Calculated properties

intermetallic Cr₂Cu₄Al₅In₃ (#5)
functional: PET-OMat-S (machine-learned potential)
ΔE_f: 0.08 eV/atom

magnesium scandium selenide (#82)
functional: PBEsol
directional harmonic mean hole mass ⟨1/m_h*⟩⁻¹: 2.839 m_0
Hill shear modulus: 7.76 GPa
E_VRH: 20.86 GPa
C11: 26.99 GPa
C12: 19.55 GPa

cuprous cyanide (#183), biaxially strained by +2.4% in the (11-20) plane
functional: BLYP
remark: doubtful: it relaxed to a cell whose proportions differ from the given one's by over 8%
atomic volume: 20.1 Å³/atom

Nb2MoAl7Co (Cm)
functional: r2SCAN+rVV10
DOS near E_F (about ±0.4 eV): 0.397 states/eV per atom

NbMo₂Se₂Te₄ (#156)
functional: BEEF-vdW
DOS near E_F (about ±0.2 eV): 0.562 states/eV per atom

intermetallic Ir₂CoAl₃ (#123)
functional: r2SCAN-L
atomic volume: 12.9 Å³/atom

Nb2TaMo6 (C2/m), -4.5% uniaxial strain along [100], other dimensions held
functional: r²SCAN
avg. NN distance r_NN: 2.633 angstrom
distance from molybdenum to the closest atom in its first coordination shell: 2.629 angstrom
distance from Mo to its farthest first-shell neighbor: 2.776 angstrom

magnesium manganese selenide MgMnSe₂ (#115), (001)-plane biaxial strain: +2%, cell clamped out of plane
functional: TASK
total magnetic moment per atom: 1.25 Bohr magnetons per atom

NbSe2 (Pa-3)
functional: LAK
remark: doubtful: it includes the strain energy of another functional's geometry
ΔE relative to 2H: 465.2 meV per atom

gallium aluminum arsenide Ga₂AlAs₃ (#36), -0.5% [100] uniaxial strain
functional: r²SCAN
strain energy: 0.243 meV per atom
tension-positive uniaxial stress: -0.617 GPa

Ca₂MnSbO₆ (#12), under +3.6% shear between [001] and [010]
functional: r²SCAN
remark: not the ground state
total magnetic moment per atom: 0.40 Bohr magnetons per atom

C12H16CdN2O8 (C2/m), at 1.5 GPa
functional: DSH
calculated band gap: 6.43 eV

yttrium scandium oxide YScO₄ (#8), biaxially strained by -1% in the (001) plane
functional: HSE06
lattice parameter along the a axis: 6.625 angstrom
unit cell dimension b: 3.508 angstrom
lattice parameter c: 6.009 angstrom
density: 4.732 g cm⁻³
avg. NN distance r_NN: 1.914 angstrom
distance from oxygen to the closest atom in its first coordination shell: 1.443 angstrom

Hf4Si2CO (P-3m1)
functional: r²SCAN
ΔE_f: -1.11 eV/atom

zinc titanium bromide ZnTiBr₆ (#148)
functional: SCAN0
calculated E_g (direct): 3.186 eV

SrAg₂GeS₂Se₂ (#1), biaxially strained by -2% in the (010) plane
functional: PBEsol
strain energy: 3.270 meV per atom
average in-plane normal stress (+ tensile, − compressive): -1.073 GPa

dinickel boride (#194)
functional: HSE06
calculated band gap: 0.00 eV
expt.: Ni2B (I4/mcm): band gap = 0 eV (metallic, no gap)

C₆BrI₂N₃O₆ (#5)
functional: N12
remark: doubtful: it includes the strain energy of another functional's geometry
ΔE_f: 0.07 eV/atom

MgZnGa₂Al₂O₈ (#44), biaxially strained by -0.5% in the (001) plane
functional: GW (G0W0@r2SCAN)
calculated band gap: 6.11 eV

intermetallic Pt₃AuZn₄ (#123)
functional: AM05
remark: doubtful: it includes the strain energy of another functional's geometry
ΔE_f: -0.50 eV/atom

TaMo3SSe7 (Pm)
functional: r2SCAN+D3(BJ)
density: 7.108 g cm⁻³
avg. NN distance r_NN: 2.508 angstrom
lattice parameter along the a axis: 5.766 angstrom
unit cell dimension b: 3.325 angstrom
lattice parameter c: 12.84 angstrom
interaxial angle β in the conventional cell: 90.03 deg

Hf2Zr2CrN5 (Immm), no spin
functional: LDA
DOS near E_F (about ±0.4 eV): 0.565 states/eV per atom

Sn₃GeSi₂ (#21)
functional: GFN1-xTB (tight binding)
Hill shear modulus: 21.00 GPa
E_VRH: 56.87 GPa
highest zone-center phonon frequency of the computed cell: 348.8 cm^-1
relative energy vs. I-4m2 ordering: -11.31 meV per atom
ν_H: 0.354
Vickers hardness (empirical model): 3.171 GPa

C₁₄H₁₀ (#4), pressurized to 3 GPa
functional: HSE06+D3(BJ)
lowest q = 0 optical phonon frequency ν_opt (minus sign if imaginary): 44.68 cm^-1

intermetallic SrMnNiGa₂ (#5)
functional: HSE06
DOS near E_F (about ±0.4 eV): 0.386 states/eV per atom
degree of spin polarisation around E_F: 4.45 %
highest spin moment of any atom: 3.953 μ_B

Pd3Cu7 (C2/m), -2.4% uniaxial strain along [001]
functional: MEAM (force field)
strain energy: 3.680 meV per atom
tension-positive uniaxial stress: -4.288 GPa

indium monoselenide (#139), biaxially strained by +0.5% in the (001) plane
functional: r²SCAN
DOS near E_F (about ±0.2 eV): 0.048 states/eV per atom
strain energy: 0.300 meV per atom
average in-plane normal stress (+ tensile, − compressive): 0.522 GPa

BaSr3S4 (P4/mmm)
functional: AM05
atomic volume: 28.6 Å³/atom

barium tantalum oxide Ba₂TaO₄ (#139), -0.8% [001] uniaxial strain
functional: HSE06
calculated band gap: 0.00 eV

RbAgBr3 (I4/m), +1% uniaxial strain along [100]
functional: r²SCAN
DOS near E_F (about ±0.2 eV): 0.224 states/eV per atom

strontium calcium indium arsenide SrCa₂In₂As₄ (#1), P1-type ordering
functional: PBEsol
relative energy vs. C2/m ordering: -1.603 meV per atom

strontium hafnium oxide Sr₄Hf₃O₁₀ (#139)
functional: rSCAN
calculated E_g (direct): 4.527 eV